Task: estimate the DFT-PBEsol result for the Er_Si defect in 4H-SiC (-1 charged defect on a quasi-cubic Si site of the 4H lattice) (remark: from a small supercell, whose images affect the defect strongly).
Answer: Er-C bond length (3 nearest C atoms) 2.17 Å, Er–C bond-stretching force constant (3 nearest C neighbours) 13.4 eV/Å², d(Er–C) for the 4th nearest C atom 2.21 Å and Er–C stretching force constant for the 4th nearest C atom 11.4 eV/Å²